[r²SCAN] NaScS₂ in R3̄m: net magnetic moment μ = 0.00 Bohr magnetons per atom
[r²SCAN] LiZnBO3 in C2/c: net magnetic moment μ = 0.00 Bohr magnetons per atom
[r²SCAN] UCo3B2 in P6/mmm: net magnetic moment μ = 0.27 Bohr magnetons per atom
[rev-vdW-DF2] monoclinic WO₂: net magnetic moment μ = 0.00 Bohr magnetons per atom